CuAu-type GaInAs₂, complex of a beryllium atom occupying a gallium lattice site and a sulfur atom occupying an arsenic lattice site (Be_Ga–S_As), In and Ga in alternate (001) planes (the real alloy is mostly random), charge 0, Cs symmetry, local vibrational mode: the 3rd highest of 3 / RPBE at r2SCAN's lattice / harmonic frequency calculated in the 64-atom host supercell with one k-point: 394 cm⁻¹
an O vacancy with added H near the interface of monoclinic HfO2(001) on amorphous SiO2, 1.5 Å into the monoclinic HfO2 from interface 1 / TASK (remark: one site in one model; shallow levels aren't counted; the passivant doesn't stay bonded at the defect; the defect moves or rebonds away from this site; includes a wider rearrangement of the stack; its depth differs with its charge) / q_stable at EF = E_VBM of monoclinic HfO₂: 3 e / defect charge state favoured when the Fermi level sits at the conduction-band minimum of m-HfO₂: -1 e
wurtzite zinc monoxide, complex of a sulfur atom occupying an oxygen lattice site and a missing oxygen atom (S_O–v_O), charge 0, Cs symmetry, local vibrational mode: the 3rd highest of 3, in a phonon gap / PBEsol at r2SCAN's lattice (remark: its lab check passed, but had no case like this) / vibrational frequency in the harmonic approximation: 336 cm⁻¹
gaseous SnF4(PH3), name: tetrafluoro(phosphine)tin / binary-encounter-Bethe (BEB) theory on G0W0 levels//ωB97X-D3(BJ) (remark: not checked against measurements) / total electron-impact ionization cross section at 200 eV: 10.3 Å² / total electron-impact ionization cross section at 500 eV: 6.53 Å² / total electron-impact ionization cross section at 1000 eV: 4.08 Å²
wurtzite gallium mononitride [P6₃mc, #186], complex of a lithium atom occupying a gallium lattice site and a scandium atom occupying a gallium lattice site (Li_Ga–Sc_Ga), charge -2, atom: Sc with 4 N at 1.98 to 2.12 Å, part of the defect / r2SCAN ΔSCF (remark: such values missed their lab check, which had only other elements) / ΔEB(Sc 2p) relative to Sc_Ga (q = 0): -1.05 eV / initial-state contribution to the Sc 2p core-level shift relative to substitutional Sc on the Ga site in charge state 0: -1.05 eV / Sc 2p XPS shift due to final-state effects (referenced to scandium substituting for gallium in the 0 charge state): 0.00 eV
amorphous indium gallium zinc oxide with an atomic ratio of In:Ga:Zn = 1:4:1, O atom (bonded to 3 In; 3.31 Å from the defect) at an O vacancy holding one H (charge -1; as H on metal; the missing O was bonded to 3 Ga; nearest metals Ga at 1.5 Å, Ga at 2.1 Å, Ga at 2.4 Å, Ga at 3.7 Å and Ga at 3.8 Å) / DFT (r2SCAN) (remark: not checked against measurements; a learned potential made the glass; metals trap two of the electrons, and in HSE06 such forms are almost never as stable as charge +1; without the cell's charged background, about 0.2 eV higher per unit of positive charge; with the core hole its sign may differ) / initial-state O 1s core-level shift (CLS) from the mean O binding energy in the defect-free film: -0.73 eV / initial-state contribution to the O 1s binding energy shift, referenced to the same atom with no defect present: 0.06 eV
sellaite (magnesium difluoride), gold in an interstitial position (Auᵢ) / DD-RSH-CAM (remark: a lower state may be missing; the guest may have taken a host atom's site; this method missed its lab check on levels) / FWHM at 300 K of the luminescence from electron capture by a centre of charge +2: 0.95 eV
hexagonal boron nitride, complex of a beryllium atom occupying a boron lattice site and a missing nitrogen atom (Be_B–v_N), at the measured lattice, charge -1, spin 1/2, about C2v symmetry, nucleus: N with 3 B at 1.44 to 1.45 Å, 3.35 Å from the atom with the most spin, mean of 4 alike / r2SCAN on HSE06 geometries (remark: in a test radical the isotropic part was over 25% off the all-electron value) / ¹⁴N isotropic hyperfine coupling constant: 2.30 MHz / axial part b of the ¹⁴N hyperfine interaction (A∥ = a_iso + 2b): 0.51 MHz
gaseous ZrCpF2, name: (cyclopentadienyl)difluorozirconium / binary-encounter-Bethe (BEB) theory on G0W0 levels//ωB97X-D3(BJ) (remark: not checked against measurements) / kiz (Maxwellian, Te = 2 eV): 8.6e-16 m³/s / kiz (Maxwellian, Te = 3 eV): 4.9e-15 m³/s / kiz (Maxwellian, Te = 5 eV): 2.6e-14 m³/s / kiz (Maxwellian, Te = 10 eV): 1.2e-13 m³/s
splitting of surface-bound CH₃CH₂I into surface-bound C₂H₅ and I on the iridium (111) surface already carrying 1.9 cyclopentadienyl ligands per square nanometer, slab area 1.61 × 10⁻¹⁴ cm² per cell / r2SCAN+rVV10//rev-vdW-DF2 (remark: the same calculation in rev-vdW-DF2 missed its lab check on clean surfaces' barriers; the layer has a lower arrangement that the search missed; the clean surface's cell may differ in width; further bonds break past the saddle) / change in transition-state energy from the clean surface, with both energies relative to the gas: 0.35 eV
InGaZnO₄:I (R3m) at a doping concentration of 7.7×10²⁰ cm⁻³ (1.56% of O replaced), Ga and Zn in separate layers, periodic neutral dopants, site beside 1 Ga and 3 Zn, undoped r2SCAN lattice, no SOC / DFT (r2SCAN) (remark: not checked against measurements) / average energy of the I p-derived valence-band level, referenced to the valence band maximum: -0.07 eV / bottom of the I p level in the valence band (above the valence band edge): -0.12 eV / top of the iodine p level in the valence band, referenced to the valence band top: -0.04 eV / filling of the I p level in the valence band: 100 % / share on I of the I p level in the valence band: 28 %
AlH3(N(CH3)3) adsorbed on Al/Ru-terminated RuAl(110) / rev-vdW-DF2 (remark: this method missed its lab check) / surface binding energy of the adsorbate, Eb (negative if bound): -3.71 eV / energy of formation from Al(s), CH₄(g), NH₃(g) and H₂(g): -1.10 eV
gaseous SiMe(SH), name: methyl(sulfanyl)silicon / binary-encounter-Bethe (BEB) theory on G0W0 levels//ωB97X-D3(BJ) (remark: not checked against measurements) / total electron-impact ionization cross section at 70 eV: 11.4 Å² / total electron-impact ionization cross section at 100 eV: 10.5 Å² / total electron-impact ionization cross section at 200 eV: 7.82 Å² / total electron-impact ionization cross section at 500 eV: 4.35 Å² / total electron-impact ionization cross section at 1000 eV: 2.58 Å²
short-circuited Mo(110)/wurtzite Al₀.₆₇Sc₀.₃₃N(0001)/Mo(110) capacitor, 8 cation planes thick, ordered alloy with zigzag chains of the rarer cation, bcc Mo strained to fit the film, abrupt single-domain model, with 1/3 H added for each outermost cation at its top interface, polarized away from the top interface / r2SCAN+rVV10 (remark: not checked against measurements) / out-of-plane internal field E_int in the film (positive if parallel to the polarization): 1.8 MV/cm
gaseous InH(NEt2), name: (diethylamido)hydridoindium / binary-encounter-Bethe (BEB) theory on G0W0 levels//ωB97X-D3(BJ) (remark: this method missed its lab check) / peak electron-impact total ionization cross section (TICS): 19.8 Å²
Al–N bond cleavage in Al(OH)₂(H₂O)-NH₂ (a cluster model of AlN) by HCl in aqueous solution, microsolvated by 3 additional H2O, c(preassociated etchant) = 1 mol/L, entering ligand first adds to the metal center / r2SCAN-D4/SMD//B3LYP-D4 (remark: this method missed its lab check; includes the metal's uptake of water; the metal may hold too few waters) / ΔGRC relative to isolated reactants (T = 25 °C): -23.5 kJ mol⁻¹ / G(TS1) − G(separated reactants) for Al–Cl bond formation with H transfer at 25 °C: -2.0 kJ mol⁻¹ / ΔG of the intermediate vs. separated reactants (bond intact, new ligand other than H2O on the metal, 25 °C): -12.0 kJ mol⁻¹ / ΔG(isolated reactants → transition state 2) for cleavage of the Al–N bond at 25 °C: 21.3 kJ mol⁻¹ / free energy of the product complex with respect to the isolated reactants at 25 °C: -30.6 kJ mol⁻¹
a-In₂O₃, O atom (bonded to 4 In; 3.01 Å from the defect) at an O vacancy (charge 0; the missing O was bonded to 4 In; nearest metals In at 1.8 Å, In at 1.9 Å, In at 2.2 Å, In at 2.9 Å and In at 3.5 Å) / HSE06 on r2SCAN geometries (remark: such values missed their lab check; a learned potential made the glass; it may ionize in a larger cell) / electric quadrupole coupling constant C_Q of the O-17 nucleus: 2.20 MHz
amorphous indium gallium zinc oxide with an atomic ratio of In:Ga:Zn = 5:1:3, O atom (bonded to 3 In and 1 Zn; 2.91 Å from the defect) at interstitial H (charge +1; as a hydroxyl; nearest metals Zn at 2.4 Å, Zn at 2.5 Å, Zn at 2.5 Å, In at 2.6 Å and In at 2.7 Å) / HSE06 on r2SCAN geometries (remark: such values missed their lab check; a learned potential made the glass; the structure isn't a minimum in HSE06; includes a lasting rearrangement of the glass) / electric quadrupole coupling constant C_Q of the O-17 nucleus: 4.40 MHz
reaction 1/3 [CuCl]3(g) + 1/4 (CH3)2NNH2(g) → Cu(s) + 1/4 CH2NH(g) + 1/4 HCN(g) + HCl(g) / ωB97M-V with measured sublimation enthalpies (remark: this method missed its lab check) / ΔrH(298 K): 0.36 eV
amorphous Si2N2O with 1.7 NH2, 3.4 OH and 3.4 NH per nm², etch step (*NH)(*O)SiF2 + HCl(g) → (*O)SiClF2···*NH2 (HCl adding across the Si-N back bond; once the site has reacted with 1 HF), at the Si that starts bonded to F at 1.58, F at 1.60, O at 1.62 and N at 1.68 Å, 1.18 nm² cell / HSE06-D3(BJ)//r2SCAN+rVV10 (remark: r2SCAN+rVV10 missed its lab check on barriers; a higher saddle may lie on the way; a proton is already shared or passed in the adsorbed state; its edge-sharing tetrahedra may be unusually reactive; one patch of a glass that a learned potential made; one site of one small amorphous model; other bonds change too; the saddle covers only a later part of the step; the surface is metastable, as it has a lower form) / forward barrier from the adsorbed state: 0.79 eV
reaction NiCp(NO)* → Ni(Cp)* + NO* on Al/Ni-terminated NiAl(110) precovered with 22.4 Ni per nm², slab area 0.94 × 10⁻¹⁴ cm² per cell / harmonic transition-state theory on optB88-vdW//rev-vdW-DF2 (remark: the same calculation in rev-vdW-DF2 missed its lab check on clean surfaces' barriers; the surface itself rearranges; the layer rearranges into a higher form than its reference, and a lower one may exist; an adsorbed state may be short-lived; may be too fast, as any rise to the separated fragments isn't counted) / decadic logarithm of the forward rate coefficient in s⁻¹ at 200 °C: 7.3 / decadic logarithm of the forward rate coefficient in s⁻¹ at 300 °C: 8.2 / decadic logarithm of the forward rate coefficient in s⁻¹ at 400 °C: 8.7
amorphous oxide of In and Zn in the atomic ratio 5:1, O atom (bonded to 3 In; 2.65 Å from the defect) at an O vacancy with one H 2.3 Å away (charge -1; as H on metal; the missing O was bonded to 1 In and 2 Zn; the metals nearest to the vacant site are Zn at 1.5 Å, Zn at 1.6 Å, In at 1.8 Å, In at 3.0 Å and In at 3.7 Å) / HSE06 on r2SCAN geometries (remark: such values missed their lab check; a learned potential made the glass; it may ionize in a larger cell; metals trap two of the electrons, and in HSE06 such forms are almost never as stable as charge +1) / electric quadrupole coupling constant C_Q of the O-17 nucleus: 3.30 MHz
bare (110)-oriented tungsten surface, Si atom (bonded to 4 Cl) of intact adsorbed SiCl4, θ = 0.88 nm⁻² / RPBE ΔSCF on r2SCAN+rVV10 geometries (remark: its lab check passed, but had no case like this; at best metastable, as a reacted form is lower) / Si 2p3/2 core-level binding energy (CLBE, Fermi-level reference, aligned to one measured peak): 102.98 eV
amorphous oxide of Ga and Zn in the atomic ratio 1:2, Ga atom (bonded to 4 O; 2.61 Å from the defect) at interstitial H (charge -1; as a hydroxyl; nearest metals Zn at 2.4 Å, Ga at 2.6 Å, Zn at 2.6 Å, Ga at 2.6 Å and Zn at 3.0 Å) / HSE06 on r2SCAN geometries (remark: such values missed their lab check; a learned potential made the glass; metals trap two of the electrons, and in HSE06 such forms are almost never as stable as charge +1) / gallium-71 quadrupolar coupling C_Q: 15.9 MHz
bilayer MoSSe with the S–S interface (Se–Mo–S/S–Mo–Se) and AbA BcB stacking, 8 GPa out-of-plane compression, bottom-to-top site notation, anions capitalized / rev-vdW-DF2 with spin-orbit coupling (remark: not checked against measurements) / valence band edge Ev at the zone centre relative to the vacuum above the top surface: -4.424 eV / share of the VBM partial charge density in layer 1 from the bottom: 46 % / share of the VBM partial charge density in layer 2 from the bottom: 54 % / conduction band minimum at K relative to the top vacuum level: -4.096 eV / projected weight of the lowest-energy conduction band state on layer 1 from the bottom: 100 % / projected weight of the lowest-energy conduction band state on layer 2 from the bottom: 0.00 %
Br-terminated Si(100)-(2×1) (one Br per dimer atom), one impact of a neutral 50 eV Ar atom, straight down the normal, aimed 0.93 Å off the Br atom sitting 2.1 Å above the top and 0.70 Å off the Si atom at the top, slab at 0 K, depth measured downward from the host's highest atom, negative above / r2SCAN molecular dynamics (remark: one trajectory, not a mean) / potential energy gained by the system at time 297.1 fs: 24.80 eV / potential energy gained by the system at time 549.1 fs: 15.60 eV
a-InGaZnO₄ model prepared by cooling at 3 K/ps, O atom (bonded to 1 In, 1 Ga and 1 Zn; to 1 In, 1 Ga and 2 Zn without the defect; 3.72 Å from the defect) at an O vacancy (charge +2; the missing O was bonded to 1 In, 1 Ga and 1 Zn; nearest metals In at 2.1 Å, Ga at 2.4 Å, Zn at 2.7 Å, Ga at 3.6 Å and Ga at 3.7 Å) / DFT (r2SCAN) (remark: such values missed their lab check; a learned potential made the glass; includes a lasting rearrangement of the glass) / electric quadrupole coupling constant C_Q of the O-17 nucleus: 4.26 MHz / EFG asymmetry parameter η: 0.71
baddeleyite (zirconium(IV) oxide), iron atom occupying a zirconium lattice site (Fe_Zr), net magnetization 5 μB (q = -1), 4 μB (q = -2) / HISS (remark: such values missed their lab check) / Eem for electron capture at q = -1 (vertical, if radiative): 1.39 eV / vertical optical transition energy for electron ionization at q = -2: 3.47 eV
AlGa₃P₄ [P-43m, #215], silver in an interstitial position (Agᵢ), alloy with an ordered atomic arrangement / DD-RSH-CAM (remark: a lower state may be missing; this method missed its lab check) / highest stable charge state: 1 e / lower limit of the stable charge states: -1 e
gaseous NbF5(PMe3), name: pentafluoro(trimethylphosphine)niobium / ωB97X-D3(BJ) / stockholder (Hirshfeld) charge on Nb: 0.96 e / lowest Hirshfeld (stockholder) charge at any one fluorine centre: -0.26 e / maximum Hirshfeld partial charge among the F atoms: -0.25 e / Hirshfeld charge on the trimethylphosphine ligand: 0.34 e
rupture of the Hf–O linkage of HfF₃–OSi(OH)₃ (a molecular model of hafnium silicate) on reaction with HF in water, explicit solvation by 3 further H2O, 1 mol dm⁻³ etchant, mechanism in which the metal first coordinates the new ligand / r2SCAN-D4/SMD//B3LYP-D4 (remark: this method missed its lab check; in ωB97M-V/SMD it lies below a neighboring minimum, so is no barrier from that side; includes the metal's uptake of water; the metal may hold too few waters; forms with a further bridge, which can be much lower, were left out) / Gibbs free energy of the second transition state (H transfer) relative to the separated reactants at 25 °C: -92.9 kJ mol⁻¹
O vacancy decorated with 2 F atoms near the amorphous HfO₂/amorphous InGaZnO₄ interface, a-InGaZnO₄ side of interface 2, d = 2.0 Å / hybrid DFT (HSE06) (remark: one site in one model; the glass itself may hold the carrier; the defect moves or rebonds away from this site; involves a charge at which the stack's own anions bond to each other; this method missed its lab check) / ε(+2/0) − E_VBM, a-InGaZnO₄: 1.83 eV